Calculated properties

Formula; Space group; Case; Theory; Remark; Result
Pb3CdBi; P21/m, #11; -; BEEF-vdW; -; density of electronic states g(E) within roughly 0.2 eV on either side of the Fermi level 0.538 states/eV per atom
YRu; Pm-3m; -1.5% uniaxial strain along [111]; PBEsol; -; "density of electronic states g(E) within roughly 0.2 eV on either side of the Fermi level 0.884 states/eV per atom; mean Fermi speed 5.431 10⁵ m/s; total energy per atom referenced to zero strain 1.247 meV atom⁻¹; longitudinal stress in uniaxial tension (+) or compression (−) -1.525 GPa"
Cu2Ag; I4/mmm, #139; on the lattice of Pd2Ag; r2SCAN+SOC; -; density of electronic states g(E) within roughly 0.2 eV on either side of the Fermi level 0.313 states/eV per atom
Sc2Ti2MoAl3; I-4m2, #119; -; HSE06; -; density of electronic states g(E) within roughly 0.2 eV on either side of the Fermi level 0.447 states/eV per atom
La2Au2CuPt3; Cm; +2.4% biaxial strain in the (001) plane; PBEsol; doubtful; density of electronic states g(E) within roughly 0.2 eV on either side of the Fermi level 0.366 states/eV per atom
AlB2-type HfB2; P6/mmm; +1% uniaxial strain along [0001]; r2SCAN; -; "density of electronic states g(E) within roughly 0.2 eV on either side of the Fermi level 0.098 states/eV per atom; total energy per atom referenced to zero strain 1.237 meV atom⁻¹; longitudinal stress in uniaxial tension (+) or compression (−) 4.277 GPa"
CuZr; Cm, #8; -; PBEsol; -; density of electronic states g(E) within roughly 0.2 eV on either side of the Fermi level 1.004 states/eV per atom
PdCuAu6; I4/mmm, #139; -; PBEsol; -; density of electronic states g(E) within roughly 0.2 eV on either side of the Fermi level 0.342 states/eV per atom
InB4N2P3; R3m, #160; -; r2SCAN+rVV10; -; density of electronic states g(E) within roughly 0.2 eV on either side of the Fermi level 0.114 states/eV per atom
AuCuFe2O4; P-6m2; -1.2% biaxial strain in the (0001) plane; r2SCAN; -; "density of electronic states g(E) within roughly 0.2 eV on either side of the Fermi level 0.237 states/eV per atom; spin polarization around the Fermi energy -56.31 %; max. atomic spin moment ms 4.089 μB; total energy per atom referenced to zero strain 3.064 meV atom⁻¹; average in-plane stress (tensile positive) -3.070 GPa"
BaPdSiGe2; I4mm; +2.25% biaxial strain in the (001) plane; PBEsol; -; "density of electronic states g(E) within roughly 0.2 eV on either side of the Fermi level 0.382 states/eV per atom; total energy per atom referenced to zero strain 8.834 meV atom⁻¹; average in-plane stress (tensile positive) 3.029 GPa"
Sc3GeN; Pm-3m, #221; at 12 GPa; HSE12; -; density of electronic states g(E) within roughly 0.2 eV on either side of the Fermi level 0.383 states/eV per atom